Formula, Symmetry, experiment, Functional, Shear modulus [GPa], Young's modulus [GPa]
Bi2O3 (bismuth oxide), Fdd2, "Bi2O3 (β (tetragonal)): Young's modulus = 90 GPa (490 nm film on fused quartz, (021) oriented, nanoindentation)", r²SCAN, 14, 37
KSr5Ti4TaVN12, P4mm, -, r²SCAN, 54, 141
Fe6RhGaN2 (iron rhodium gallium nitride), R-3m, -, r²SCAN, 33, 93
CrXeF6, P21/c, -, r²SCAN+U+rVV10, 9, 22
Li3Mg2Ni2IrO8, Cmm2, -, r²SCAN+U, 88, 219
LaNiSb, P63/mmc, -, r²SCAN, 34, 91
Sr3As4O12Br2, R-3, -, r²SCAN+rVV10, 40.8, 102
ThCN, C2/m, -, r²SCAN, 37, 99